{"formula": "zinc-blende CdTe", "sg": "F-43m", "case": "complex formed by Na at the Cd position and P at the Te position", "xc": "HSE", "remark": "the host may rearrange around Na_Cd–P_Te(0); a lower state of Na_Cd–P_Te(0) may be missing", "acceptor ionization energy (0/-) [eV]": 0.58, "(0/-) defect level below the bottom of the conduction band [eV]": 0.93}